- initially bare Si(100), with buckled dimers (p(2×2)), after adding 10.2 Cl per nm², one impact of a neutral 25 eV Ar atom, incident along the normal, on a line that passes 1.95 Å from Cl 1.1 Å below the top and 1.75 Å from Si 4.3 Å below the top, slab at 0 K, at the moment of the greatest force on the projectile: RPBE on r²SCAN geometries (remark: not checked against measurements; one trajectory, not a mean) E$_{pot}$ − E$_{pot}$(slab at rest, projectile at ∞) 14.35 eV
- bare W(100) slab, one impact of a neutral 15 eV He atom, incident along the normal, on a line that passes 1.08 Å from W at the top and 1.44 Å from W 1.5 Å below the top, slab at 0 K, at the moment of the greatest force on the projectile: PBEsol on r²SCAN geometries (remark: not checked against measurements; one trajectory, not a mean) E$_{pot}$ − E$_{pot}$(slab at rest, projectile at ∞) 11.28 eV
- bare Pt(111) slab, one impact of a neutral 6.8 eV Xe atom, incident at 30° from the normal, on a line that passes 0.68 Å from Pt at the top and 1.95 Å from Pt at the top, slab at 0 K, at the moment of the greatest force on the projectile: RPBE on r²SCAN geometries (remark: not checked against measurements; one trajectory, not a mean) E$_{pot}$ − E$_{pot}$(slab at rest, projectile at ∞) 4.98 eV